formula  symmetry  case  method  remark  result
bare Si0.5Ge0.5(100) slab whose surface dimers are buckled with p(2×2) periodicity  -  reaction PH2(tBu) → PH(tBu)* + H* (PH2(tBu) = (tert-butyl)phosphine), 1.22 nm² supercell  rev-vdW-DF2//r2SCAN+rVV10  r2SCAN+rVV10 missed its lab check on barriers; a lower path may exist; one random arrangement of the alloy  activation barrier (from the adsorbed state) 0.87 eV; transition-state energy (relative to the separated reactants) -0.65 eV
association complex formed by CuCl and SiH2Cl2 in the gas phase before they exchange ligands to yield CuH and SiHCl3  -  singlet spin state  PBE0-D3(BJ)//ωB97X-D3(BJ)  not checked against measurements  enthalpy at 298 K relative to the separated reactants -87.7 kJ/mol
the gas-phase reaction Ru(tmm)(CO)2 + Si(NH2)(OSiH3)3 → RuH(NHSi(OSiH3)3)(tmm)(CO)2  -  second reactant: a molecular model of an amino group on oxide; surface modeled: silicon oxynitride; tmm: trimethylenemethane  r2SCAN-D4//ωB97X-D3(BJ)  not checked against measurements  activation enthalpy at 298 K (from separated reactants, triplet path) 170.0 kJ/mol
Au adatom on free-standing 1L 1H-TaS2 with one V_Ta point defect  -  -  r2SCAN+rVV10 on rev-vdW-DF2 geometries  not checked against measurements; leaving the opening costs more; noisy, as this method makes the sheet falsely magnetic  barrier to pass through the sheet from its deepest site 1.55 eV
gas-phase DI process e⁻ + CF3COOH → 2e⁻ + CF3CO⁺ + OH  -  parent molecule: trifluoroacetic acid  B2GP-PLYP-D3(BJ)//ωB97X-D3(BJ)  this method's mean absolute error is over its lab check's limit  thermochemical threshold energy at 0 K 13.18 eV
adlayer of atomic F on Al-terminated γ-TiAl(110)  -  surface cell area 1.37 nm²  rev-vdW-DF2  lies above a mixture of thinner and denser layers in rev-vdW-DF2  work function (4.4 per nm²) 4.32 eV; mean Bader charge per adsorbate (4.4 per nm²) -0.94 e
Si-I  -  (Pt_Si + O_i) complex, charge +1, spin 1/2, about Cs symmetry, nucleus: Si with 4 Si at 2.35 to 2.37 Å, 6.03 Å from the atom with the most spin, mean of 2 alike  HSE06 hybrid DFT  probably depends on the cell's size; the isotropic part lacks core polarization  principal ²⁹Si hyperfine value (smallest in size) -4.69 MHz; principal ²⁹Si hyperfine value (middle in size) -5.05 MHz; principal ²⁹Si hyperfine value (largest in size) -13.3 MHz
wurtzite GaN with Sr on 16.7% of the cation sites and Ge on 16.7% of the cation sites  -  stress-free, one quasi-random Ga32Sr8Ge8N48 cell  GGA-PBEsol  not checked against measurements; linear only in small strains  longitudinal sound speed along c at open circuit 6.27 km/s
gaseous GaCl(NEt2)  -  name: chloro(diethylamido)gallium  B2GP-PLYP-D3(BJ)//ωB97X-D3(BJ)  not checked against measurements; the ion is at best metastable  adiabatic ionization energy 6.69 eV
single-layer WSe2 with an amorphous Al2O3 overlayer  -  Al atom (bonded to 5 O at 1.72 to 2.12 Å; 5.0 Å into the amorphous Al2O3 from the interface) in a stack  PBEsol ΔSCF on HSE06+D3(BJ) geometries  atoms' shifts narrowly missed their lab check; one small model of the interface; the frozen core made Al's shifts 12% off in test molecules  core-level Al 2p binding-energy shift (relative to the mean line inside the amorphous Al2O3) 0.00 eV; initial-state part of the Al 2p shift (relative to the mean line inside the amorphous Al2O3) -0.05 eV; final-state (screening) part of the Al 2p shift (relative to the mean line inside the amorphous Al2O3) 0.05 eV
gas-phase reaction SeF2 + NH3 → SeF(NH2) + HF  -  -  CCSD(T)//PBE0-D3(BJ)  not checked against measurements  reaction enthalpy at 298 K -58.4 kJ/mol
Sn(NH2) + Cl⁻ channel of DEA to gaseous SnCl(NH2)  -  -  ωB97M-V//ωB97X-D3(BJ)  not checked against measurements  thermochemical threshold energy at 0 K 0.52 eV
Ru  P63/mmc  interstitial F at the I2 stacking fault on (0001)  PBEsol on r2SCAN geometries  not checked against measurements  segregation energy (on the lowest site in the fault, negative if bound) -1.683 eV
low-density amorphous InGaZnO4 (5.53 g/cm³)  -  hydroxyl's H at interstitial H (charge +1)  LAK on r2SCAN geometries  such values missed their lab check, which had only other elements; a learned potential made the glass; some sites aren't minima in HSE06; some sites include a lasting rearrangement of the glass  size of the quadrupole coupling C_Q of ²H (mean over the 5 sites where its O is bonded to 2 In and 1 Zn) 0.245 MHz; size of the quadrupole coupling C_Q of ²H (mean over the 3 sites where its O is bonded to 3 In) 0.254 MHz; size of the quadrupole coupling C_Q of ²H (mean over the 4 sites where its O is bonded to 1 In and 1 Ga) 0.234 MHz; size of the quadrupole coupling C_Q of ²H (mean over the 3 sites where its O is bonded to 1 In, 1 Ga and 1 Zn) 0.236 MHz
gaseous SiHMe3⁺  -  doublet, cation of: trimethylsilane  ωB97X-D3(BJ)  -  lowest Hirshfeld spin population on one methyl ligand 0.05; highest Hirshfeld spin population on one methyl ligand 0.69
amorphous In-Ga-Zn oxide (In:Ga:Zn = 2:2:1)  -  O atom (bonded to 1 In, 2 Ga and 1 Zn at 1.87 to 2.23 Å), defect-free, quenched sample 4  r2SCAN with semicore states  such values missed their lab check; a learned potential made the glass  quadrupole coupling C_Q of ¹⁷O 3.29 MHz
(101) surface of α-cristobalite SiO2 with a single-silanol density of 4.9 nm⁻²  -  O atom (in C2H7HfO3; bonded to H and Hf; accepting an H bond from O) of the adsorbed product of the step O-Hf(OMe)3* + H2O → O-Hf(OH)(OMe)2* + MeOH (earlier: Hf(OMe)4 monomer binds at O-H and loses OMe as MeOH), adsorbed at an areal density of 0.61/nm²  PBEsol ΔSCF on r2SCAN+rVV10 geometries  its lab check passed, but had no case like this; the product may have lower forms  core-level O 1s binding energy (from the vacuum level of the adsorbate-free surface, calibrated to one measured line) 537.72 eV; core-level O 1s binding-energy shift (relative to the substrate's own line) -0.22 eV
initially bare bixbyite In2O3(111), after replacing 5.1 O per nm² by 2 Br each  -  1.78 nm² cell  HSE06//r2SCAN+rVV10  a rebuilt layer, which a real surface needn't reach  shift of the vacuum level from the unmodified surface (against the potential deep in the slab) 1.88 eV
a-InGaZnO (In:Ga:Zn = 1:1:4)  -  O atom (bonded to 1 In, 1 Ga and 1 Zn; 3.14 Å from the defect) at interstitial H (charge -1; as a hydroxyl; nearest metals Zn at 2.4 Å, Zn at 2.6 Å, Zn at 2.6 Å, Ga at 2.7 Å and In at 2.7 Å)  LAK on r2SCAN geometries  such values missed their lab check; a learned potential made the glass; the structure isn't a minimum in HSE06; it may ionize in a larger cell; metals trap two of the electrons, and in HSE06 such forms are almost never as stable as charge +1  quadrupole coupling C_Q of ¹⁷O 4.91 MHz
ZnO (P63mc) with Ti on 2.78% of the Zn sites (1.2×10²¹ cm⁻³)  -  periodic array of neutral dopants, at the undoped r2SCAN lattice, no spin-orbit coupling  HSE06 on r2SCAN geometries  not checked against measurements  mean energy of the second-lowest minority-spin Ti d level in the conduction band (above the valence band edge) 5.28 eV; bottom of the second-lowest minority-spin Ti d level in the conduction band (above the valence band edge) 4.97 eV; top of the second-lowest minority-spin Ti d level in the conduction band (above the valence band edge) 5.48 eV; filling of the second-lowest minority-spin Ti d level in the conduction band 0.0 %; share on Ti of the second-lowest minority-spin Ti d level in the conduction band 54 %
gaseous Nb(C5H4tBu)2Cl2  -  from the crystal with space group P212121, 4 formula units per primitive cell  rev-vdW-DF2  -  dipole moment 5.76 D; mean Nb-Cl bond length 2.438 Å; mean Nb-C bond length 2.430 Å
amorphous Al2O3 with 7.2 OH/nm²  -  MoCl5 adsorbed on a full inhibitor layer of HCOOH (bound by HCOOH + OH* → CHO2* + H2O; 4.5 per nm²), 1.11 nm² supercell  transition-state theory on r2SCAN+rVV10  not checked against measurements; one patch of a glass that a learned potential made; the slab has a lower form; with estimated vibrations  Arrhenius activation energy of molecular desorption (400 °C) 1.32 eV; log10 of the prefactor of molecular desorption in s⁻¹ (400 °C) 18.5; log10 of the rate constant of molecular desorption in s⁻¹ (250 °C) 5.8; log10 of the rate constant of molecular desorption in s⁻¹ (400 °C) 8.6; log10 of the rate constant of molecular desorption in s⁻¹ (550 °C) 10.4
hexagonal ZnO  P63mc  N substituting for O at a c-type threading screw dislocation (TSD), b = [0001], line direction [0001], lowest-energy core found, one defect every 10.4 Å along the line  r2SCAN meta-GGA  -  distance from N to its nearest atom (in the bulk, charge 0) 1.95 Å; Löwdin charge of N (in the bulk, charge 0) -1.40 e; Hirshfeld moment of N (in the bulk, charge 0) 0.48 μB; relaxation volume (in the bulk, charge 0) 0.2 Å³
c-C(CH2CH3)(O)CCCHCH/Rh(211)  -  -  rev-vdW-DF2  this method missed its lab check  formation energy (against CH4(g), H2O(g) and H2(g)) 6.60 eV
a-In-Zn-O (cation ratio In:Zn = 5:1)  -  O atom (bonded to 3 In and 1 Zn; 2.74 Å from the defect) at an O vacancy holding one H (charge -1; as H on metal; the missing O was bonded to 3 In; nearest metals In at 1.9 Å, In at 2.0 Å, In at 2.4 Å, In at 2.7 Å and Zn at 4.0 Å)  LAK on r2SCAN geometries  such values missed their lab check; a learned potential made the glass; the structure isn't a minimum in HSE06; it may ionize in a larger cell; metals trap two of the electrons, and in HSE06 such forms are almost never as stable as charge +1  quadrupole coupling C_Q of ¹⁷O 2.06 MHz
an O vacancy near the interface of SiO2 on Si(001)  -  0.0 Å into the Si from interface 1, total charge 0, reaction: Si-Si + H2 → Si-H + H-Si  HSE06 hybrid DFT  one path at one site in one model; the products have a lower arrangement; not checked against measurements  energy of the final state relative to the neutral site alone and H2 in the gas 0.71 eV
beta-Si3N4  P63/m  Y on Si's site, charge +1, spin 1, about Cs symmetry, nucleus: Si with 4 N at 1.69 to 1.78 Å, 1.78 Å from the atom with the most spin  DD-PBE0 on HSE06 geometries  the isotropic part lacks core polarization  isotropic ²⁹Si hyperfine coupling a 17.6 MHz; axial ²⁹Si hyperfine coupling b (A∥ = a + 2b) -1.09 MHz
an isolated pair of neutral S and Pt atoms  -  lowest electronic state found, relative to the separate atoms  scalar-relativistic PBE0  not checked against measurements; lacks spin-orbit coupling, which matters here  interaction energy (1 Å apart) 127.3 eV; interaction energy (1.1 Å apart) 76.90 eV; interaction energy (1.2 Å apart) 46.02 eV; interaction energy (1.3 Å apart) 26.68 eV; interaction energy (1.4 Å apart) 14.38 eV; interaction energy (1.5 Å apart) 6.535 eV
reaction TiCl* → Ti* + Cl* on Si-terminated TiSi(210) (axes b < c < a)  -  -  optB88-vdW//rev-vdW-DF2  this method puts whole depositions too far uphill  reaction energy (each species adsorbed separately) 1.04 eV
ligand-transfer intermediate in the gas-phase reaction Al(CH3)2Cl + BH3 → AlH(CH3)Cl + BH2CH3  -  on the singlet surface, new bonds made with the old ones still present  ωB97X-D3(BJ)  -  B-C distance (bond that the reaction forms) 1.70 Å; B-C Mayer bond order (bond that the reaction forms) 0.81
subsurface interstitial O under the Al/Ni-terminated NiAl(110) surface  -  the most weakly bound atom of an adsorbed layer of 10.0 O atoms/nm² (7 per cell), with the others left on the surface, most stable site up to 2.15 Å deep  rev-vdW-DF2  -  largest displacement of a host atom (in the cell, from all its O atoms together) 1.12 Å; strain energy of the host lattice (in the cell, from all its O atoms together) 4.12 eV
O vacancy near the interface of Hf0.5Zr0.5O2/SiO2 on Si(001)  -  2.8 Å into the amorphous Hf0.5Zr0.5O2 from interface 3, the second interface of SiO2 with Hf0.5Zr0.5O2, at a site bonded to 1 Hf + 3 Zr  HSE06 hybrid DFT  one site in one model; the defect moves or rebonds away from this site  net spin moment (charge state +2) 0.00 μB; shortest distance across the vacancy, Hf-Zr (charge state +2) 3.36 Å